Cd2SeSO8 (space group Pm), neutral cadmium vacancy defect (Vac_Cd) (site 2 of 2), supercell size: 24 atoms, reference: pure elements; WC (remark: doubtful: it includes the strain energy of another functional's geometry); E_form 5.8 eV
lautite (CuAsS), neutral arsenic vacancy defect (Vac_As), supercell size: 24 atoms, reference: pure elements; GGA-PBEsol; E_form 1.4 eV
WMoCSi (space group P3m1), neutral silicon vacancy defect (Vac_Si), supercell size: 36 atoms, reference: pure elements; PET-OMat-S (machine-learned potential); E_form 1.7 eV
KNaBr2F8 (space group I422), neutral Li interstitial, 24-atom cell, from the pure elements; GGA-PBE; E_form -2.5 eV
rock-salt ScN (space group Fm-3m), neutral F interstitial, 32-atom cell, Sc-rich; r²SCAN; E_form 1.1 eV
ordered WS1.75Se0.25 (space group P3m1), neutral tungsten vacancy defect (Vac_W) (site 4 of 4), supercell size: 48 atoms, reference: pure elements; MACE-MPA-0 (machine-learned potential) (remark: doubtful: it includes the strain energy of another functional's geometry); E_form 4.4 eV
Ag4Br3Cl (space group Pm-3m), neutral Br vacancy, 32-atom cell, from the pure elements; GGA-PBE; E_form 1.6 eV
BN, neutral N vacancy in a sheet, 32-atom cell, N-rich; LDA (remark: doubtful: it includes the strain energy of another functional's geometry); E_form 8.7 eV